With r2SCAN+rVV10, we obtain for rocksalt TiN (#225) an interfacial adhesion work W_adh with α-alumina (0001) (DFT, r²SCAN+rVV10) of 1.15 J/m^2.